r2SCAN+rVV10 run on α-cristobalite SiO2(101) surface with 4.9 single silanol groups per nm², band of the Si-O stretch of OH bonded to Si (mixed with the bend of OH bonded to Si; motion of the slab's own bonds; 5 modes per cell) at the reacting site before the step O-H* + Hf(NEt2)4 → O-Hf(NEt2)3* + HNEt2, in-plane cell area of 1.6 nm² finished: mean length of the stretching bonds = 1.630 Å, Cartesian force constant between the bond's two atoms (along the bond) = 26.4 eV/Å², share of the named motion in the band = 51 %